First-principles data

monoclinic C2 N2 Nb3 Ta1 (Pm, no. 6)
functional: r2SCAN
remark: doubtful: it includes the strain energy of another functional's geometry
energy of formation: -0.85 eV per atom

rock-salt ZrN, (001) surface plane, 13.7-Å-thick slab
functional: optB88-vdW
density of states within about 0.2 eV of the Fermi level: 0.309 states/eV per atom

trigonal Cr1 Fe1 Sb2 (P$\bar{3}$m1, no. 164)
functional: PET-OMat-S (machine-learned potential)
shear modulus (Hill average): 57.80 GPa
Young's modulus (Hill average): 140.1 GPa
elastic constant C11: 132.3 GPa
elastic constant C12: 60.22 GPa
elastic constant C13: 42.10 GPa
elastic constant C33: 178.6 GPa

orthorhombic Ag1 Au1 (Pmmn, no. 59), (010) surface plane, 10.1-Å-thick slab
functional: PBE
density of states within about 0.2 eV of the Fermi level: 0.272 states/eV per atom

hexagonal Ca1 Cu1 P1 (P6$_{3}$/mmc, no. 194), Ge$_{\mathrm{P}}$, site fraction 1/8
functional: PBEsol
substitution energy: 1.31 eV

triclinic Br7 Cl1 Zr2 (P1, no. 1)
functional: PET-MAD-S 1.6+D3(BJ) (machine-learned potential)
volume: 31.6 Å³ per atom

Os4Cd3Si3 (C2/m)
functional: r2SCAN
energy of formation: 0.08 eV per atom

monoclinic Hf4 S10 Ti1 (C2/m, no. 12), isolated sheet, 1L
functional: PBE+D3(BJ)
electron affinity: 5.55 eV

trigonal Mo1 Nb1 Se2 Te2 (P3m1, no. 156), Fe$_{\mathrm{Mo}}$, site fraction 1/4
functional: PET-OMat-S (machine-learned potential)
remark: doubtful: it includes the strain energy of another functional's geometry
substitution energy: 1.66 eV

ScVSi2S2 (P4mm)
functional: PBEsol
density of states within about 0.4 eV of the Fermi level: 0.438 states/eV per atom

2H-SiC, neutral V$_{\mathrm{Si}}$, silicon-rich, 36 atoms/cell
functional: PET-OMat-S (machine-learned potential)
defect formation energy: 7.61 eV

2H-ScCuO2 (P63/mmc), (11-20) surface, 4.9 Å film
functional: PET-MAD-S 1.6 (machine-learned potential)
surface energy: 1.38 J/m²

trigonal Al2 In1 N4 Sc1 (P3m1, no. 156), (11$\bar{2}$0) surface plane, 8.3-Å-thick slab
functional: PBE
calculated smallest direct gap: 1.457 eV

monoclinic Mo1 S1 Se1 (Cm, no. 8), neutral V$_{\mathrm{Mo}}$ (site 2 of 3), 27-atom host supercell, chemical potentials taken from the elemental phases
functional: LDA
remark: doubtful: it includes the strain energy of another functional's geometry
defect formation energy: 6.90 eV

hexagonal La2 O3 (P6/mmm, no. 191), N$_{\mathrm{O}}$, +2% biaxial strain in the (0001) plane, 1/18 doping
functional: PBEsol
lattice constant a: 6.425 Å
lattice constant c: 3.247 Å
mean distance from the doped site to its 4 nearest neighbours: 2.518 Å
change in volume per atom: 0.419 %

tetragonal Co1 Hf1 Ni1 Si2 (I$\bar{4}$m2, no. 119), Ga$_{\mathrm{Co}}$, site fraction 1/5
functional: PBEsol
density of states within about 0.4 eV of the Fermi level: 0.573 states/eV per atom